First-principles data

[PBE0-D3(BJ)/SMD//B3LYP-D4] Si–Ge hydrolysis (cluster: SiH2(OH)-Ge(SiH3)3, model for: SiGe, reagent and solvent: water), extra explicit H2O: 3, medium: pure water, mechanism: associative (remark: this method missed its lab check): G_rel of the reactant complex (RC) at 25 °C, with the infinitely separated reactants set to zero = 10.0 kJ/mol, Gibbs free energy of the first intermediate (adduct) relative to the separated reactants at 25 °C = 47.4 kJ/mol, G(TS2) − G(separated reactants) for Si–Ge bond breaking with H transfer at 25 °C = 55.3 kJ/mol, G_rel of intermediate 2 after bond scission and attachment of a new group to the center (25 °C, reference: separated reactants) = 31.8 kJ/mol, ΔG(TS3, H transfer) vs. separated reactants at 25 °C = 37.2 kJ/mol, relative Gibbs energy of the post-reaction complex (25 °C, separated reactants as zero) = -42.1 kJ/mol
[PBEsol at r2SCAN's lattice] alpha-Al2O3 (R-3c), F on O's site next to interstitial H, charge -2, C1 symmetry, local vibrational mode: the 3rd highest of 3, a bend or wag of H across its bonds to Al and Al: harmonic vibrational frequency (80-site supercell, single k-point) = 948 cm-1
[ωB97M-V//ωB97X-D3(BJ)] the gas-phase dissociative ionization e⁻ + i-C3F7 → CF3CCF3⁺ (rearranged) + F + 2 e⁻, parent molecule: heptafluoroisopropyl radical (remark: not checked against measurements): reaction threshold energy from thermochemistry at 0 K = 13.13 eV
[ωB97M-V//ωB97X-D3(BJ)] exchange reaction RhCl(CO)2(g) + SiH2Cl2(g) → RhH(CO)2(g) + SiHCl3(g): Eckart transmission coefficient for the highest-energy transition state at 100 °C = 1, Eckart transmission coefficient for the highest-energy transition state at 200 °C = 1, Eckart transmission coefficient for the highest-energy transition state at 300 °C = 1, Eckart transmission coefficient for the highest-energy transition state at 400 °C = 1
[r2SCAN-D4/SMD//B3LYP-D4] the aqueous reaction Si(NH2)3(CH2SiH3) + H2O → SiH3(CH3) + Si(OH)(NH2)3, undissociated molecules at 1 mol/L in pure water, no explicit solvent (remark: checked against only a few measurements): reaction free energy at 25 °C = -105.5 kJ/mol
[DFT-PBEsol] rutile-phase TiO2 containing 2 La in place of Ti and 1 vacant O site per 12 formula units, lowest-energy arrangement identified, zero stress, space group P1, ideal rutile cell setting with a ≤ b (remark: not checked against measurements; the rutile cell is probably only metastable; the rutile cell is partly reconstructed; the rutile cell can't hold a distortion that may lower it): a = 4.502 Å, b = 4.710 Å, cell length c = 3.227 Å, V_cell/Z = 34.01 Å3, largest deviation of α, β or γ from 90° = 4.9 °
[DFT-r2SCAN] Ni2Si (Pnma), O_{i} migration (remark: not checked against measurements): migration energy for three-dimensional diffusion excluding zero-point energy = 1.34 eV, activation barrier for 3D migration including zero-point vibrational energy = 1.34 eV
[r2SCAN on r2SCAN+rVV10 geometries] Ce substituting for Hf at the 180° domain wall on (010) in ferroelectric orthorhombic (Pca2_1) HfO2, same tetragonal distortion in both domains, no polar-layer offset, q = 0, defect at nonpolar parent coordinates (0, 0, 0), 53 Å² of DW per defect, DW motion without O leaving its cation tetrahedron (remark: not checked against measurements): energy barrier for the domain wall to step through the defect in the easier direction = 0.057 eV, energy barrier for the domain wall to step through the defect in the harder direction = 0.326 eV, ΔE_barrier for the DW to pass the defect, overall, easier direction = 0.528 eV, overall activation energy for the domain wall to cross the defect, harder direction = 0.553 eV, pristine-wall migration barrier for the same area of wall = 0.282 eV
[transition-state theory on optB88-vdW//r2SCAN+rVV10] pristine Co(0001), reaction Ru(tmm)(CO)3 → C7H5O3Ru* + H* (by C-H scission; Ru(tmm)(CO)3 = tricarbonyl(trimethylenemethane)ruthenium) at a full inhibitor layer of aniline (bound by aniline → C6H6N* + ½ H2; 2.0 per nm²), at a gas pressure of 10 Pa, in a 1.47 nm² simulation cell (remark: not checked against measurements; from a constrained structure, not a true saddle; the inhibitors move aside, over an unknown barrier; the top may be a constrained point on the way into the layer; with estimated vibrations): lg(r_net / s⁻¹) per site, competing pathways excluded, T = 150 °C = -4.0, lg(r_net / s⁻¹) per site, competing pathways excluded, T = 250 °C = -3.6, lg(r_net / s⁻¹) per site, competing pathways excluded, T = 350 °C = -3.2
[HSE06 on r2SCAN geometries] low-density amorphous structure of InGaZnO4 at 5.53 grams per cubic centimetre, Zn atom (neighbours O at 1.97, 1.99 and 2.02 Å; H at 1.63 Å; nearest metal Zn at 2.77 Å; 1.63 Å from the defect) at interstitial H (charge -1; as H on metal; nearest metals Zn at 1.6 Å, Zn at 1.7 Å, In at 2.3 Å, Ga at 3.3 Å and Zn at 3.5 Å) (remark: such values missed their lab check; a learned potential made the glass; usually not the lowest form at this charge; the sign means little, as η is near 1): ⁶⁷Zn quadrupole coupling C_Q (eQV_zz/h) = -11.7 MHz, EFG asymmetry parameter η = 0.97
[scalar-relativistic r2SCAN] V + Zn system (two neutral atoms in free space), lowest-lying state found, measured from the free-atom dissociation limit (remark: not checked against measurements; r2SCAN's free V atom has a configuration that isn't the lowest in CCSD(T)): E_int at R = 0.9 Å = 135.1 eV, E_int at R = 1 Å = 86.20 eV, E_int at R = 1.1 Å = 55.13 eV, E_int at R = 1.2 Å = 35.57 eV, E_int at R = 1.3 Å = 23.32 eV, E_int at R = 1.4 Å = 15.49 eV
[PBE0-D3(BJ) on r2SCAN+rVV10 geometries] Si36O75H6 model of amorphous SiO2 with a 1:6 OH-to-Si ratio, one CH4 molecule, at the bottleneck of one simulation cell, centered 0.54 Å from the nearest atom of the unperturbed glass, shortest guest–host contact H···O 2.27 Å (remark: not checked against measurements; the glass is a bond-switching model): permeation barrier (highest point on the lowest-barrier path through the glass, relative to the free gas) = 0.90 eV, energy barrier for diffusion along the easiest path through the glass (highest point minus lowest-energy site) = 1.15 eV
[r2SCAN+rVV10] surface-fluorinated monoclinic HfO2(-111) (F coverage: 18.3 atoms/nm²), reaction Hf* + 4 F* + SiH4(g) → Hf vacancy + HfHF3(g) + SiH3F(g) at a top Hf atom (originally bonded to already come out onto the surface, 6.3 Å from its site, and has 6 F), reconstructed surface, 1.31 nm² cell (remark: this method missed its lab check on which materials etch; the surface has many rebuilt forms, and lower ones may exist; the surface is metastable, as it has a lower form): overall ΔE per removed atom = 3.85 eV
[r2SCAN with semicore states] non-crystalline In–Ga–Zn oxide with [In]:[Ga]:[Zn] = 2:1:3, Zn atom (bonded to 4 O at 1.90 to 2.08 Å) (the lower in coupling of 2 such), quenched structure 1, no defects (remark: such values missed their lab check; a learned potential made the glass; the sign means little, as η is near 1): ⁶⁷Zn quadrupole coupling C_Q (eQV_zz/h) = 18.4 MHz
[r2SCAN+rVV10] Mo_3/F:Si(100)-(2×1), each dimer atom singly F-capped, lowest-energy configuration found, surface reaction allowed (remark: an atom lies within the surface; it reacts with the surface, and a lower structure may well be missing): smallest Mo-Mo separation within the cluster = 2.32 Å, min. distance to a surface fluorine atom = 1.85 Å, net atomic charge summed over the cluster, Bader method = 1.88 e, cluster-projected net spin moment, Hirshfeld scheme = 0.0 μB, cluster adhesion energy referenced to the unrelaxed gas-phase cluster in its supported shape (positive means bound) = 7.78 eV
[CCSD(T)//ωB97X-D3(BJ)] gas-phase dissociative electron attachment e⁻ + NHEt → CH2=NH + CH3⁻, parent molecule: ethylaminyl radical (remark: not checked against measurements): reaction threshold energy from thermochemistry at 0 K = 0.76 eV